crystal; symmetry; case; method; mercury Bader net charge at a total defect charge of 0 [e]; mercury Bader net charge at a total defect charge of -1 [e]
wurtzite gallium nitride; P63mc; Hg-on-Ga substitution (HgGa); DFT-r2SCAN; 0.72; 0.65